Compound	Method	Second-order elastic constant C<sub>33</sub> [GPa]	Second-order elastic constant C<sub>44</sub> [GPa]	Second-order elastic constant C<sub>66</sub> [GPa]
cobalt triantimonide skutterudite	DFT (LDA)	217	56.3	56.3